First-principles data

Task: estimate the r²SCAN result for hexagonal Laves phase MgIr2 (remark: metallic, and in good metals electrons carry most of the heat).
Answer: electronic thermal conductivity by Wiedemann Franz at 300 K 20 W/(m K), bulk over shear modulus 3.39, longitudinal sound speed 4.65 km/s, transverse sound speed 2.14 km/s, mean sound speed 2.41 km/s, Debye temperature 284 K and minimum lattice thermal conductivity 0.78 W/(m K)

Q: What does r²SCAN give for L10 PtCd (remark: metallic, and in good metals electrons carry most of the heat)?
A: The electronic thermal conductivity by Wiedemann Franz at 300 K is 200 W/(m K), the bulk over shear modulus is 2.96, the longitudinal sound speed is 3.92 km/s, the transverse sound speed is 1.89 km/s, the mean sound speed is 2.13 km/s, the Debye temperature is 246 K and the minimum lattice thermal conductivity is 0.65 W/(m K).

Q: What does r²SCAN give for Mn3B4 [Immm] (remark: metallic, and in good metals electrons carry most of the heat)?
A: The electronic thermal conductivity by Wiedemann Franz at 300 K (PBEsol) is 22 W/(m K), the bulk over shear modulus is 1.33, the longitudinal sound speed is 8.96 km/s, the transverse sound speed is 5.49 km/s, the mean sound speed is 6.06 km/s, the Debye temperature is 897 K and the minimum lattice thermal conductivity is 2.7 W/(m K).

Task: estimate the r²SCAN result for Zr5NbC6 [C2/m] (remark: metallic, and in good metals electrons carry most of the heat).
Answer: electronic thermal conductivity by Wiedemann Franz at 300 K 36 W/(m K), bulk over shear modulus 1.32, longitudinal sound speed 8.53 km/s, transverse sound speed 5.24 km/s, mean sound speed 5.78 km/s, Debye temperature 737 K and minimum lattice thermal conductivity 1.9 W/(m K)

Task: estimate the r²SCAN result for Cu7Au [Fm-3m] (remark: metallic, and in good metals electrons carry most of the heat).
Answer: electronic thermal conductivity by Wiedemann Franz at 300 K 260 W/(m K), bulk over shear modulus 2.98, longitudinal sound speed 4.64 km/s, transverse sound speed 2.24 km/s, mean sound speed 2.51 km/s, Debye temperature 324 K and minimum lattice thermal conductivity 0.95 W/(m K)

Task: estimate the r²SCAN result for Mg2Ni3As [R-3m] (remark: metallic, and in good metals electrons carry most of the heat).
Answer: electronic thermal conductivity by Wiedemann Franz at 300 K 52 W/(m K), bulk over shear modulus 1.87, longitudinal sound speed 6.04 km/s, transverse sound speed 3.38 km/s, mean sound speed 3.76 km/s, Debye temperature 471 K and minimum lattice thermal conductivity 1.3 W/(m K)

Q: What does r²SCAN give for G-phase Ti6Ni7Al16 (remark: metallic, and in good metals electrons carry most of the heat)?
A: The electronic thermal conductivity by Wiedemann Franz at 300 K is 12 W/(m K), the bulk over shear modulus is 1.39, the longitudinal sound speed is 7.79 km/s, the transverse sound speed is 4.72 km/s, the mean sound speed is 5.21 km/s, the Debye temperature is 645 K and the minimum lattice thermal conductivity is 1.7 W/(m K).

Q: What does r²SCAN give for YMg2Si2 [I4/mmm] (remark: metallic, and in good metals electrons carry most of the heat)?
A: The electronic thermal conductivity by Wiedemann Franz at 300 K (PBEsol) is 42 W/(m K), the bulk over shear modulus is 1.95, the longitudinal sound speed is 6.22 km/s, the transverse sound speed is 3.43 km/s, the mean sound speed is 3.82 km/s, the Debye temperature is 418 K and the minimum lattice thermal conductivity is 0.98 W/(m K).

Q: What does r²SCAN give for Nb3C2As [P63/mmc] (remark: metallic, and in good metals electrons carry most of the heat)?
A: The electronic thermal conductivity by Wiedemann Franz at 300 K (PBEsol) is 13 W/(m K), the bulk over shear modulus is 1.96, the longitudinal sound speed is 6.90 km/s, the transverse sound speed is 3.80 km/s, the mean sound speed is 4.24 km/s, the Debye temperature is 533 K and the minimum lattice thermal conductivity is 1.4 W/(m K).

Q: What does r²SCAN give for Sc6GeSe5 [C2/m] (remark: metallic, and in good metals electrons carry most of the heat)?
A: The electronic thermal conductivity by Wiedemann Franz at 300 K is 25 W/(m K), the bulk over shear modulus is 1.66, the longitudinal sound speed is 5.51 km/s, the transverse sound speed is 3.18 km/s, the mean sound speed is 3.53 km/s, the Debye temperature is 384 K and the minimum lattice thermal conductivity is 0.88 W/(m K).

Task: estimate the r²SCAN result for La4PtIn12 [Im-3m] (remark: metallic, and in good metals electrons carry most of the heat).
Answer: electronic thermal conductivity by Wiedemann Franz at 300 K 23 W/(m K), bulk over shear modulus 1.55, longitudinal sound speed 3.84 km/s, transverse sound speed 2.26 km/s, mean sound speed 2.50 km/s, Debye temperature 252 K and minimum lattice thermal conductivity 0.53 W/(m K)

Q: What does r²SCAN give for SrSi [Pnma] (remark: metallic, and in good metals electrons carry most of the heat)?
A: The electronic thermal conductivity by Wiedemann Franz at 300 K (PBEsol) is 19 W/(m K), the bulk over shear modulus is 1.32, the longitudinal sound speed is 5.24 km/s, the transverse sound speed is 3.22 km/s, the mean sound speed is 3.56 km/s, the Debye temperature is 350 K and the minimum lattice thermal conductivity is 0.71 W/(m K).

Task: estimate the r²SCAN result for Sr2Cu6P5 [I4/mmm] (remark: metallic, and in good metals electrons carry most of the heat).
Answer: electronic thermal conductivity by Wiedemann Franz at 300 K 20 W/(m K), bulk over shear modulus 1.76, longitudinal sound speed 5.51 km/s, transverse sound speed 3.13 km/s, mean sound speed 3.48 km/s, Debye temperature 413 K and minimum lattice thermal conductivity 1.0 W/(m K)

Task: estimate the r²SCAN result for Nb7Ru [I4/mmm] (remark: metallic, and in good metals electrons carry most of the heat).
Answer: electronic thermal conductivity by Wiedemann Franz at 300 K 59 W/(m K), bulk over shear modulus 3.13, longitudinal sound speed 5.54 km/s, transverse sound speed 2.62 km/s, mean sound speed 2.95 km/s, Debye temperature 339 K and minimum lattice thermal conductivity 0.90 W/(m K)

Q: What does r²SCAN give for L10 MnPd (remark: metallic, and in good metals electrons carry most of the heat)?
A: The electronic thermal conductivity by Wiedemann Franz at 300 K (PBEsol) is 61 W/(m K), the bulk over shear modulus is 1.95, the longitudinal sound speed is 5.14 km/s, the transverse sound speed is 2.84 km/s, the mean sound speed is 3.16 km/s, the Debye temperature is 385 K and the minimum lattice thermal conductivity is 1.0 W/(m K).

Task: estimate the r²SCAN result for B2 TiOs [Pm-3m] (remark: metallic, and in good metals electrons carry most of the heat).
Answer: electronic thermal conductivity by Wiedemann Franz at 300 K 170 W/(m K), bulk over shear modulus 1.80, longitudinal sound speed 5.83 km/s, transverse sound speed 3.30 km/s, mean sound speed 3.67 km/s, Debye temperature 446 K and minimum lattice thermal conductivity 1.2 W/(m K)

Task: estimate the r²SCAN result for PrRh3B2 [P6/mmm] (remark: metallic, and in good metals electrons carry most of the heat).
Answer: electronic thermal conductivity by Wiedemann Franz at 300 K 20 W/(m K), bulk over shear modulus 2.41, longitudinal sound speed 5.86 km/s, transverse sound speed 3.03 km/s, mean sound speed 3.39 km/s, Debye temperature 424 K and minimum lattice thermal conductivity 1.2 W/(m K)

Task: estimate the r²SCAN result for WAl [P4/nmm] (remark: metallic, and in good metals electrons carry most of the heat).
Answer: electronic thermal conductivity by Wiedemann Franz at 300 K 52 W/(m K), bulk over shear modulus 1.61, longitudinal sound speed 5.66 km/s, transverse sound speed 3.30 km/s, mean sound speed 3.66 km/s, Debye temperature 438 K and minimum lattice thermal conductivity 1.1 W/(m K)

Q: What does r²SCAN give for CsCl-type LaTl (remark: metallic, and in good metals electrons carry most of the heat)?
A: The electronic thermal conductivity by Wiedemann Franz at 300 K is 13 W/(m K), the bulk over shear modulus is 2.98, the longitudinal sound speed is 2.88 km/s, the transverse sound speed is 1.39 km/s, the mean sound speed is 1.56 km/s, the Debye temperature is 147 K and the minimum lattice thermal conductivity is 0.32 W/(m K).

Task: estimate the r²SCAN result for ZrSi2 [P6222] (remark: metallic, and in good metals electrons carry most of the heat).
Answer: electronic thermal conductivity by Wiedemann Franz at 300 K 28 W/(m K), bulk over shear modulus 1.32, longitudinal sound speed 7.46 km/s, transverse sound speed 4.58 km/s, mean sound speed 5.06 km/s, Debye temperature 590 K and minimum lattice thermal conductivity 1.4 W/(m K)
Experimentally, ZrSi2 (Cmcm) has a Debye temperature of 678 K.

Q: What does r²SCAN give for Nb5Ni4P4 [I4/m] (remark: metallic, and in good metals electrons carry most of the heat)?
A: The electronic thermal conductivity by Wiedemann Franz at 300 K is 14 W/(m K), the bulk over shear modulus is 1.92, the longitudinal sound speed is 6.99 km/s, the transverse sound speed is 3.87 km/s, the mean sound speed is 4.32 km/s, the Debye temperature is 542 K and the minimum lattice thermal conductivity is 1.5 W/(m K).

Task: estimate the r²SCAN result for HfTaN [P3m1] (remark: metallic, and in good metals electrons carry most of the heat).
Answer: electronic thermal conductivity by Wiedemann Franz at 300 K 36 W/(m K), bulk over shear modulus 1.79, longitudinal sound speed 5.43 km/s, transverse sound speed 3.07 km/s, mean sound speed 3.42 km/s, Debye temperature 420 K and minimum lattice thermal conductivity 1.1 W/(m K)

Task: estimate the r²SCAN result for CaPd5 [P6/mmm] (remark: metallic, and in good metals electrons carry most of the heat).
Answer: electronic thermal conductivity by Wiedemann Franz at 300 K 36 W/(m K), bulk over shear modulus 2.47, longitudinal sound speed 4.74 km/s, transverse sound speed 2.43 km/s, mean sound speed 2.73 km/s, Debye temperature 310 K and minimum lattice thermal conductivity 0.78 W/(m K)

Q: What does r²SCAN give for TiNbGaC [P63mc] (remark: metallic, and in good metals electrons carry most of the heat)?
A: The electronic thermal conductivity by Wiedemann Franz at 300 K is 32 W/(m K), the bulk over shear modulus is 1.49, the longitudinal sound speed is 7.04 km/s, the transverse sound speed is 4.19 km/s, the mean sound speed is 4.64 km/s, the Debye temperature is 573 K and the minimum lattice thermal conductivity is 1.5 W/(m K).